Computed values

compound, symmetry, system, theory, remark, result
Ta2Si, I4/mcm, "free-standing 1.76 nm thick (101) film, 27 atomic layers, both faces Ta-terminated and cut 0.34 Å above the next Si layer, 300 K, current along [1-1-1]", PBEsol + non-self-consistent spin-orbit coupling on rescaled r²SCAN geometries, not checked against measurements, width-normalized ballistic conductance 4.45 G₀/nm; ballistic conductance per unit cross-sectional area 0.197 ×10¹⁵ S/m²; ballistic G/A as a fraction of the bulk value 0.668; σ/σ_bulk in the constant relaxation time approximation with τ = τ_bulk 0.290
amorphous In-Ga oxide (In:Ga = 2:1), -, "O atom (neighbours In at 2.08 Å (which has 5 O), In at 2.18 Å (6 O), In at 2.18 Å (6 O), In at 2.25 Å (6 O)), defect-free, quenched sample 4, 1 eV broadening, energy scale calibrated to ZnO's measured peak", LAK with a full core hole on r²SCAN geometries, such values missed their lab check; a learned potential made the glass, O K-edge XANES onset energy at σ = 0.25 Mb 532.23 eV; normalized first moment of the O K-edge XAS spectrum over 528–548 eV 537.85 eV; O K-edge XANES peak energy (peak 1 of 2) 534.0 eV; O K-edge absorption peak energy (2nd of 2 peaks) 537.2 eV
the reaction CO* → C* + O* on Al-terminated NiAl(100), -, -, rev-vdW-DF2, not checked against measurements, ΔrE for separately adsorbed species -1.71 eV
hexagonal GeO2, -, "Al_Ge center, charge 0, spin 1/2, about C1 symmetry, nucleus: O with 1 Ge at 1.82 Å and 1 Al at 1.87 Å, with the most spin", hybrid DFT (HSE06), "HSE06, which gave the structure, may spread the hole too far", net p-electron spin within the atom's projector augmented-wave sphere 0.648 electrons
W, No. 223, Pd_i center, PBEsol on r²SCAN geometries, not checked against measurements, solution energy of Pd relative to bulk Pd 7.29 eV
4H-SiC, P63mc, "Ti on Si's site next to interstitial N, 4H polytype, charge +2, spin 1/2, on the quasi-cubic site of Si, about Cs symmetry, nucleus: Si with 1 N at 1.83 Å and 3 C at 1.83 to 1.88 Å, 1.83 Å from the atom with the most spin", PBEsol on HSE06 geometries, the isotropic part lacks core polarization, A_iso(²⁹Si) 6.57 MHz; anisotropic part b of the silicon-29 hyperfine interaction (where A∥ = a + 2b) 0.38 MHz
H transfer from adsorbed CH3CH(CH3)NCHCH to the Ni/Si-terminated NiSi(010) surface (unit cell with b < a < c) to give CH3CH(CH2)NCHCH* and H*, -, -, harmonic transition-state theory on r²SCAN+rVV10//rev-vdW-DF2, the same calculation in rev-vdW-DF2 missed its lab check on barriers, "log10 of the forward rate coefficient in s⁻¹ at 200 °C 2.9; log10 of the forward rate coefficient in s⁻¹ at 300 °C 4.5; log10 of the forward rate coefficient in s⁻¹ at 400 °C 5.6; log10 of the reverse rate constant in s⁻¹ at 300 °C, per site at unit coverages -1.5"
clean rutile TiO2(110), -, "surface Ti atom (bonded to 5 O, and to O of the adsorbate; 1.3 Å below the adsorbate-free surface's top heavy atom) beside reacted MoO2Cl2 (split into ClMoO2 (on O and Ti) and Cl (on Ti)), adsorbed at an areal density of 0.87/nm²", PBEsol ΔSCF on r²SCAN+rVV10 geometries, "its lab check passed, but had no case like this; its calibration, in a metal, may not carry over; other products may be lower; less sure for a transition metal in a compound", "Ti 2p3/2 binding energy (referenced to the vacuum level of the adsorbate-free surface, calibrated to one measured line) 463.60 eV"
GaAs(110) passivated with one OH group on every outermost Ga and one H atom on every outermost As, -, "band of the rock of CH3 bonded to Si (the 3rd highest in wavenumber of 3 such; one mode per cell) at the reacting site after the step O-H* + SiMe3(NMe2) → O-SiMe3* + HNMe2, in-plane cell area of 1.4 nm²", rev-vdW-DF2, not checked against measurements; the product may have lower forms, IR intensity per cell from the dynamic dipole normal to the surface 0.1 km/mol
gas-phase dissociative ionization e⁻ + ScCl3(NMe3) → ScCl3 + NMe3⁺ + 2 e⁻, -, -, PBE0-D3(BJ)//ωB97X-D3(BJ), not checked against measurements, thermodynamic threshold energy at 0 K 9.38 eV
beta-Ga2O3, C2/m, "Ge on Ga's site next to Zn on Ga's site, in its lowest form at each charge", DD-r²SCAN, the pair may not be bound; the supercell may bias an open shell's anisotropy; not checked against measurements, "lowest principal value of the force dipole tensor at defect charge q = +2, Fermi level at the top of the valence band (positive when it dilates the crystal) 4.0 eV; intermediate principal component of the defect elastic dipole in charge state +2, Fermi energy at the valence-band maximum, positive for a defect that expands the host 6.0 eV; highest principal component of the elastic dipole tensor, P_max (charge state +2, Fermi level at the valence band maximum, positive for expansion of the host) 6.7 eV"
amorphous In-Ga-Zn oxide (In:Ga:Zn = 2:1:1), -, "In atom (bonded to 6 O; 3.18 Å from the defect) at an O vacancy with one H 2.6 Å away (charge -1; as H on metal; the missing O was bonded to 1 In, 1 Ga and 2 Zn; the metals nearest to the vacant site are Ga at 1.6 Å, In at 1.7 Å, Zn at 2.2 Å, Zn at 2.3 Å and Zn at 3.6 Å)", HSE06 on r²SCAN geometries, "such values missed their lab check, which had only other elements; a learned potential made the glass; metals trap two of the electrons, and in HSE06 such forms are almost never as stable as charge +1", C_Q (e²qQ/h) of ¹¹⁵In -230 MHz
beta-Si3N4, P63/m, "interstitial P, charge +2, 1 unpaired electron, no free-carrier scattering, 1e20 defects/cm³", PBEsol (partly with r²SCAN force constants) + T-matrix and Boltzmann transport, the same calculation in r2SCAN missed its lab check on dopants that give free carriers; the defect's scattering is probably a little low; leaves out scattering by the defect's spin or reorientation; this method makes the pure crystal's conductivity far too high, mean defect scattering rate of 2 THz phonons 1.7 ns⁻¹; mean defect scattering rate of 3 THz phonons 19 ns⁻¹; mean defect scattering rate of 4 THz phonons 110 ns⁻¹; mean defect scattering rate of 6 THz phonons 93 ns⁻¹; mean defect scattering rate of 8 THz phonons 120 ns⁻¹; mean defect scattering rate of 12 THz phonons 96 ns⁻¹
an O vacancy near the interface of amorphous La2O3 on amorphous HfO2, -, "1.2 Å into the amorphous La2O3 from interface 1, at a site bonded to 1 Hf + 3 La", HISS, one site in one model; the glass itself may hold the carrier; the same calculation in HSE06 missed its lab check, "trap energy ET − EV for the 0/-1 transition, with respect to the a-La2O3 valence band 4.89 eV; trap energy ET − EV for the -1/-2 transition, with respect to the a-La2O3 valence band 5.17 eV"
tantalum interstitial in amorphous Ni50Ta50, -, "relaxation started from the biggest holes in the network, averaged over sites", PBEsol on r²SCAN geometries, not checked against measurements; a learned potential made the glass; some hops don't start from their lowest state, "transition-state solution energy for the easiest hop, relative to bulk tantalum 2.32 eV"
Mo, No. 229, "brittle cleavage parallel to the (210) crystallographic plane, bulk interplanar distance at the cut d = 0.70 Å", DFT (r2SCAN), r2SCAN probably overstates the clean faces' magnetism, rigid decohesion energy at an opening of 1.4 Å 4.556 J/m^2; rigid decohesion energy at an opening of 1.9 Å 5.634 J/m^2; rigid decohesion energy at an opening of 2.6 Å 6.517 J/m^2; rigid decohesion energy at an opening of 3.6 Å 7.041 J/m^2; rigid separation energy in the large-separation limit 7.257 J/m^2
P_Se in free-standing monolayer 2H-WSe2 under 2% biaxial tensile strain, -, -, hybrid DFT (HSE06), -, charge state with the lowest formation energy at midgap EF -1 e; largest stable q (signed) 0.00 e; lowest accessible stable charge state q -1 e
a-HfO2 (6.7 OH/nm²), -, "O atom (in a molecule with no bond to the surface; bonded to H and S; donating an H bond to O) of intact adsorbed MeSO3H, adsorbed at an areal density of 0.84/nm²", PBEsol ΔSCF on r²SCAN+rVV10 geometries, "its lab check passed, but had no case like this; one small patch, and a learned potential made the glass; at best metastable, as a reacted form is lower", "O 1s binding energy (referenced to the vacuum level of the adsorbate-free surface, calibrated to one measured line) 537.59 eV; oxygen 1s core-electron binding energy shift (ΔCEBE) from the same level in the substrate 3.08 eV"
AlN(10-10) passivated with one NH2 group on every outermost Al and one H atom on every outermost N, -, "band of the bend of NH bonded to three Al (the 4th highest in wavenumber of 4 such; 2 modes per cell) at the reacting site before the step N-H* + N-Hf(NH2)3* → (N)2Hf(NH2)2* + NH3 (earlier: HfCl4 binds at N-H and loses Cl as HCl, then NH3 replaces the grafted group's Cl with NH2, releasing HCl (three times)), in-plane cell area of 0.9 nm²", r²SCAN+rVV10, -, intensity-weighted harmonic frequency ΣI_iω_i/ΣI_i 887 cm^-1; harmonic frequency with H replaced by D 722 cm^-1
wurtzite GaN, -, "Ca_Ga-P_N pair, total spin moment of 0 μB in the +1 charge state and 1 μB in the 0 charge state, with a metastable structure in the +1 charge state", DFT (r2SCAN), it has rearranged away from the named sites; one vibration describes it poorly; such values missed their lab check, "effective mode energy in charge state +1, one-dimensional +1/0 configuration coordinate 33 meV; effective mode energy in charge state 0, one-dimensional +1/0 configuration coordinate 25 meV"
near-interfacial H_i defect in an a-Al2O3/a-SiO2 stack, -, "amorphous SiO2 layer, 0.7 Å away from interface 1, bonded to 1 oxygen when the charge is +1 and to 2 aluminum when it is -1", TASK, one site in one model; its depth differs with its charge; the same calculation in HSE06 missed its lab check, "trap energy ET − EV for the +1/-1 transition, with respect to the a-Al2O3 valence band 2.85 eV"
"the aqueous conversion of [Ce(C3H5O3)(H2O)7]²⁺ (tricapped trigonal prismatic, doublet, ligand bound by 1 alcohol OH and 1 carboxyl O, protonated at coordinated alcohol O) to [Ce(C3H5O3)(H2O)7]²⁺ (square antiprismatic, doublet, ligand bound by 1 carboxyl O, protonated at alcohol O)", -, "ligand, in any protonation state: L-lactate", r²SCAN-D4/SMD//B3LYP-D4 with no outer waters, "not checked against measurements; Ce's f orbital was held fixed, which can move it by several kJ/mol", standard Gibbs energy difference (products − reactants) at 25 °C 6.1 kJ/mol
"Al- and W-codoped o-ZrO2 (Pca2₁), Al at 6.25% and W at 3.12% of the cation sublattice", -, "zero stress, single Zr29Al2WO64 SQS, homogeneous polarization switching via Pbcm, O ions crossing the cation planes", r²SCAN+rVV10, not checked against measurements, "ferroelectric switching energy barrier 136.1 meV per formula unit; energy offset of the reversed-polarization state from the starting state, without dopant migration 7.2 meV per formula unit; c-axis spontaneous polarization, half the polarization change on switching 80.2 μC/cm²"
β-Ga2O3 (C2/m) with Ta on 4.17% of the Ga sites (1.6×10²¹ cm⁻³), -, "periodic array of neutral dopants, site beside 6 O, at the undoped r2SCAN lattice, site symmetry m, no spin-orbit coupling", DFT (r2SCAN), the same calculation in HSE06 missed its lab check, "rigid-band electron optical mass along [100] of the dopant-free host at the same carrier concentration 0.501 m0; b-axis optical effective mass of the pure host with the Fermi level rigidly shifted to give the same electron density 0.479 m0; optical mass m*_opt normal to the ab plane (undoped host, rigid bands, same electron concentration) 0.475 m0"
CoSi2, Fm-3m, "fluorite-type structure, in shear on (111) along [11-2], other stresses relaxed", DFT (r2SCAN), past the first instability in r2SCAN, elastic strain energy per atom at a shear strain of 21% 136.1 meV/atom; elastic strain energy per atom at a shear strain of 24.5% 184.5 meV/atom; elastic strain energy per atom at a shear strain of 28% 237.5 meV/atom; elastic strain energy per atom at a shear strain of 31.5% 294.6 meV/atom; elastic strain energy per atom at a shear strain of 33.2% 324.2 meV/atom; elastic strain energy per atom at a shear strain of 35% 353.3 meV/atom
the aqueous cleavage of the Si-N bond of Si(NH2)F2-N(SiH3)2 (a cluster model of silicon nitride) by water (helped by NH3), -, "3 further explicit waters, etchant at 1 mol/L, associative path", ωB97M-V/SMD//B3LYP-D4, this method missed its lab check, "electronic energy of the adduct (third intermediate) referenced to the infinitely separated reactants -91.8 kJ/mol; electronic energy of the fourth transition state relative to the separated reactants (Si-O forms) -73.6 kJ/mol; electronic energy of INT4 (adduct) relative to the separated reactants -98.3 kJ/mol; ΔE_elec(TS5), H transfer, referenced to separated reactants -97.0 kJ/mol; ΔE_elec of the adduct Int5 relative to infinitely separated reactants -118.9 kJ/mol; electronic energy of the sixth transition state relative to the separated reactants (H transfer) -81.1 kJ/mol"
one H2 molecule on free-standing monolayer 1H-MoSe2 with a vacancy of one Mo and three of its Se neighbours (cut from the upper face), -, -, HSE06-D3(BJ) on r²SCAN+rVV10 geometries, "r2SCAN+rVV10 missed its lab check on the few such cases measured; the defect has reconstructed, with an atom moved to another site; the molecule can also react with the sheet", "adsorption energy in the physisorption well on the upper side, negative if bound -0.104 eV"
amorphous Ga-Zn oxide (Ga:Zn = 1:1), -, O atom (of those within 4 Å) whose 1s level changes most at an O vacancy (charge 0), r²SCAN with a full core hole, such values missed their lab check; a learned potential made the glass; some sites include a lasting rearrangement of the glass, "mean O K-edge NEXAFS onset of the 4 sites having 3 Ga as bonded neighbours (threshold of 0.25 Mb, spectra broadened by 1 eV and calibrated to the experimental peak of ZnO) 532.73 eV; onset energy of oxygen K-shell absorption (0.25 Mb crossing, 1 eV spectral broadening, calibrated with the measured ZnO peak, average of the 6 atoms with bonds to 1 Ga and 2 Zn) 531.87 eV; onset energy of oxygen K-shell absorption (0.25 Mb crossing, 1 eV spectral broadening, calibrated with the measured ZnO peak, average of the 5 atoms with bonds to 1 Ga and 3 Zn) 532.20 eV; O K-edge NEXAFS centroid position (528 to 548 eV, broadened by 1 eV, energy axis calibrated on the experimental ZnO peak, mean of 32 absorbing sites) 538.72 eV; lowest O K-edge XAS centroid among 32 sites (528–548 eV window, 1 eV broadening, aligned to the experimental peak of ZnO) 538.35 eV; center of gravity of the O K-edge absorption spectrum between 528 and 548 eV (broadened by 1 eV, calibrated against the measured peak of ZnO, highest of 32 sites) 539.08 eV"
Ta2AlC, No. 194, "Cl at a vacancy trap on the Al sublattice, nearest neighbors of Cl: 3 Ta", r²SCAN+rVV10 on rescaled r²SCAN geometries, not checked against measurements, "binding energy of interstitial chlorine to the vacancy excluding ZPE (positive for attraction) 2.40 eV; vacancy trap binding energy for the chlorine interstitial (attraction positive, r2SCAN ZPVE included) 2.40 eV"
Sc at the Cu(111)/α-Al2O3(0001) coincidence interface with Al-terminated α-Al2O3, -, "substituting at the Cu site of greatest compression, areal density one solute per 0.72 nm², 13:4 cell matching, rotation angle 13.9°, Al2O3 in-plane strains of -4.2% and -4.2%", DFT (r2SCAN), "not checked against measurements; an idealized interface, with no sites tried inside the Al2O3; the cell's two interfaces act on each other across the thin layer", "solute binding energy relative to a substitutional site in bulk Cu, negative if bound -2.68 eV"
bare Ta(110), -, "ordered monolayer of the sulfonic acid C4H10O3S (R-SO3H → RSO3* + ½ H2, R = butyl), 5.21 molecules per nm², 2 per cell", optB88-vdW on rev-vdW-DF2 geometries, this kind of calculation missed its lab check; such changes were mostly too negative; noisy by about 0.05 eV, work-function modification Δϕ due to the coating -2.65 eV
HCOO adsorbed on Ru(0001) precovered with 1.3 chd per nm², -, "1.59 nm² cell, chd: 1,3-cyclohexadiene", rev-vdW-DF2, this method missed its lab check on clean surfaces; the search may have missed a lower arrangement of the layer, "formation energy (gas-phase references: H2O, CH4, H2) 0.60 eV"